Computed values

HSE06 gives As on Si's site next to Mg on Si's site in alpha-quartz SiO2 (P3221) (charge 0, spin 1/2, about C1 symmetry, nucleus: O with 1 Si at 1.61 Å and 1 Mg at 1.87 Å, 2.57 Å from the atom with the most spin) (remark: HSE06, which gave the structure, may spread the hole too far) an isotropic ¹⁷O hyperfine coupling a of -40.5 MHz, an axial ¹⁷O hyperfine coupling b (A∥ = a + 2b) of -60.7 MHz, a quadrupole coupling eQVzz/h of ¹⁷O of -5.97 MHz, a field-gradient asymmetry η of 0.83, a net spin on the atom (in its Voronoi cell) of 0.382 electrons and a net s spin on the atom (in its PAW sphere) of 0.008 electrons.